First-principles data

indium monoarsenide (InAs), tantalum incorporated on the indium sublattice, charge state +2 | r2SCAN | Ta-As bond length (4 nearest As atoms) 2.49 Å